DFT results

At the r²SCAN+rVV10 level, the band of the Si-O stretch of OH bonded to Si (the lower in wavenumber of 2 such; one mode per cell) at the reacting site after the step O-H* + SiMe3(NMe2) → O-SiMe2(NMe2)* + CH4 on a-SiO₂ surface at a coverage of 4.1 OH/nm² (in-plane cell area of 1.5 nm²) (remark: one small patch, and a learned potential made the glass; the product may have lower forms) shows a mean length of the bonds involved in the stretch of 1.625 angstrom.
According to PBEsol, the band of the antisymmetric Hf-N stretch of N bonded to two C and Hf (mixed with the rock of CH3 bonded to N; one mode per cell) at the reacting site after the step N-H* + Hf(NMe2)4 → N-Hf(NMe2)3* + HNMe2 on β-Si3N4(10-10) with 4.5 NH2 and 4.5 NH per nm² (1.3 nm² cell) (remark: the product may have lower forms) has a mean length of the bonds involved in the stretch of 2.075 angstrom.
At the PBEsol level, the band of the In-O stretch of OH bonded to Ga and In (mixed with the skeletal bend at OH bonded to Ga and In; skeletal bend at Mo bonded to Cl and four O; one mode per cell) at the reacting site before the step O-MoO2Cl* + H2O → O-MoO2(OH)* + HCl (earlier: MoO2Cl2 binds at O-H and loses Cl as HCl) on amorphous InGaZnO4 with 6.9 OH per nm² (1.2 nm² cell) (remark: one small patch, and a learned potential made the glass) shows a mean length of the bonds involved in the stretch of 2.173 angstrom.